Calculated properties

With r²SCAN, we obtain for CdPbBr6 [R-3] a calculated minimum vertical band gap of 0.518 eV.